First-principles data

Calculations on a (11-20)-oriented film of GdB₂ (approx. thickness 8 Å, Sc instead of the outermost Gd) with HSE06 yield a work function of 3.70 eV.

Calculations on the (111) surface plane of Cu₃Si (space group Pm-3m, cubic) (8.3 Å thick film) with PBEsol yield a work function of 4.98 eV.

Calculations on the (110) surface of SrCd2 (space group Imma) (4.3 Å film) with r2SCAN+D3(BJ)-ATM yield a work function of 2.85 eV.

Calculations on the (100) surface plane of TiRu₄Ge₃ (space group I4/mmm, tetragonal) (10.6 Å thick film) with r2SCAN yield a work function of 4.73 eV.

With PBEsol, we obtain for the (010) surface plane of Hf₂RuSi₂ (space group C2/m, monoclinic) (8.0 Å thick film) a work function of 4.41 eV.

With PBEsol, we obtain for the (11-20) surface of CuSnSb (space group P3m1) (4.0 Å film) a work function of 4.88 eV.

Calculations on the (010) surface plane of YSc₂PtGa₃Ge₂ (space group Amm2, orthorhombic) (11.9 Å thick film) with r2SCAN+SOC yield a work function of 3.54 eV.

With PBEsol, we obtain for the (110) surface plane of AgAuSn (space group F-43m, cubic) (11.3 Å thick film) a work function of 4.52 eV.

With r2SCAN, we obtain for the (101) surface plane of CaSc₄Zn₅ (space group P4/mmm, tetragonal) (6.6 Å thick film) a work function of 3.43 eV.

Calculations on the (100) surface plane of Ta₄MoC₄ (space group I4/m, tetragonal) (3.5 Å thick film) with HSE06 yield a work function of 4.14 eV.

With r2SCAN, we obtain for a (110)-oriented film of TaNbWMo (approx. thickness 9 Å, Ru instead of the outermost Mo) a work function of 4.51 eV.

Calculations on the (100) surface plane of PbSn₂Te₃ (space group Immm, orthorhombic) (6.7 Å thick film) with r2SCAN (remark: doubtful) yield a work function of 4.38 eV.

Calculations on the (100) surface of Co2AgCu (space group I4/mmm) (7.1 Å film) with HSE06 yield a work function of 4.03 eV.

Calculations on the (110) surface plane of SrTl (space group Pm-3m, cubic) (8.5 Å thick film) with r2SCAN yield a work function of 3.23 eV.

With HSE06, we obtain for the (11-20) surface plane of Ru₂CoNi (space group R-3m, rhombohedral) (7.8 Å thick film) (remark: doubtful) a work function of 4.22 eV.

Calculations on a sheet of TiSnTaS6 (space group Cm) (2 layers) with r2SCAN+rVV10+SOC yield a work function of 5.70 eV.

With PBEsol, we obtain for a (001)-oriented film of Nb (approx. thickness 14 Å, Mo instead of the outermost Nb) a work function of 4.46 eV.

With vdW-DF3-opt2, we obtain for the (11-20) surface plane of CaZnGe (space group P-6m2, hexagonal) (8.4 Å thick film) a work function of 3.83 eV.

With MS0, we obtain for the (100) surface of ZrCoGe (space group P4/nmm) (5.7 Å film) a work function of 3.68 eV.

Calculations on the (10-11) surface of Cu7In6 (space group R-3m) (13.3 Å film) with HSEsol yield a work function of 4.23 eV.

Calculations on the (311) surface of Pu3Ga (space group Pm-3m) (6.7 Å film) with r2SCAN (remark: not the ground state) yield a work function of 2.82 eV.

With r2SCAN, we obtain for the (100) surface plane of LaPtAuAl₂ (space group P4/nmm, tetragonal) (6.6 Å thick film) a work function of 3.79 eV.

With PBEsol, we obtain for a (001)-oriented film of CaZnSn (~8 Å thick, indexed on the ordered crystal's axes, outermost Ca replaced by Cd) a work function of 3.99 eV.

With PBEsol, we obtain for the (100) surface plane of TiFePt₂ (space group I4/mmm, tetragonal) (3.8 Å thick film) (remark: doubtful) a work function of 4.74 eV.

Calculations on the (001) surface plane of ScTiNi (space group Pnma, orthorhombic) (3.7 Å thick film) with HISS yield a work function of 2.79 eV.

Calculations on the (11-20) surface plane of NiCu₃Al₃ (space group R3m, rhombohedral) (5.4 Å thick film) with HSEsol yield a work function of 4.09 eV.

Calculations on the (100) surface of Au4Si (space group C2221) (11.7 Å film) with PBEsol yield a work function of 4.95 eV.

Calculations on the (001) surface of Ta2Pd4Au3 (space group C2/m) (16.3 Å film) with HSE06 yield a work function of 4.79 eV.

Calculations on the (010) surface plane of Sc₆GeS₅ (space group C2/m, monoclinic) (5.5 Å thick film) with HSE06 yield a work function of 2.63 eV.

With PBEsol, we obtain for the (110) surface plane of ZrTi₂C₃ (space group I4/mmm, tetragonal) (8.9 Å thick film) a work function of 4.19 eV.

Calculations on the (100) surface of Ca6ZnAl (space group I4/mmm) (5.3 Å film) with r2SCAN yield a work function of 2.93 eV.

With LDA, we obtain for the (100) surface plane of ScNb₂Si₂ (space group P4/mbm, tetragonal) (17.1 Å thick film) a work function of 4.16 eV.